DFT results

HSE06 gives Ti$_\text{Al}$ in wurtzite AlN (P6$_3$mc) (charge 0, spin 1/2, about Cs symmetry, nucleus: N with 3 Al at 1.87 to 1.88 Å and 1 Ti at 2.06 Å, 2.06 Å from the atom with the most spin) a principal component of A(¹⁴N) with the smallest absolute value of -0.73 MHz, an intermediate-magnitude principal value of the ¹⁴N hyperfine tensor of -4.01 MHz, an A(¹⁴N) principal value (largest in magnitude) of -4.45 MHz and a core-polarization contribution to the ¹⁴N isotropic hyperfine coupling constant of -0.27 MHz. HSE06 gives the Fe$_\text{Ga}$–Mg$_\text{Ga}$ complex in wurtzite GaN (charge -1, spin 5/2, about Cs symmetry, nucleus: N with 2 Ga at 1.91 Å, 1 Fe at 1.92 Å and 1 Mg at 2.04 Å, 1.92 Å from the atom with the most spin) a principal component of A(¹⁴N) with the smallest absolute value of 3.80 MHz, an intermediate-magnitude principal value of the ¹⁴N hyperfine tensor of 4.93 MHz, an A(¹⁴N) principal value (largest in magnitude) of 6.85 MHz and a core-polarization contribution to the ¹⁴N isotropic hyperfine coupling constant of -2.00 MHz.